First-principles data

Q: What does LDA give for TiCo2Sn (space group P4/mmm) (+0.5% isotropic strain within the (001) plane)?
A: The calculated band gap is 0.0 eV.